First-principles data

compound  case  method  remark  isotropic ⁶⁹Ga hyperfine coupling [MHz]  principal ⁶⁹Ga hyperfine value (smallest in size) [MHz]  principal ⁶⁹Ga hyperfine value (middle in size) [MHz]  principal ⁶⁹Ga hyperfine value (largest in size) [MHz]
amorphous In-Ga-Zn oxide (In:Ga:Zn = 1:4:1)  Ga atom (neighbours O at 1.81, 1.85, 1.86 and 1.92 Å; nearest metal Ga at 2.90 Å; 4.75 Å from the defect) at an O vacancy (charge +1; the missing O was bonded to 1 In, 2 Ga and 1 Zn; nearest metals In at 2.1 Å, Ga at 2.4 Å, Zn at 2.6 Å, Ga at 2.8 Å and Zn at 3.2 Å)  HSE06 on r2SCAN geometries  not checked against measurements; a learned potential made the glass; this method's Ga and In couplings were 30 to 70% too small in two measured radicals; the isotropic part lacks core polarization; this form is never the stable one in HSE06  85.0  83.0  83.0  90.0